Formula & Symmetry & System & Method & Remark & QTAIM charge of the Pd atom with the defect in the -1 charge state [e] \\
\hline
Al$_7$BN$_8$ & Cm, #8 & point defect Pd$_\text{Al}$, an ordered alloy, on the 4b site with 4 N neighbours at a mean 1.90 Å & r²SCAN & this charge state isn't settled & 0.43 \\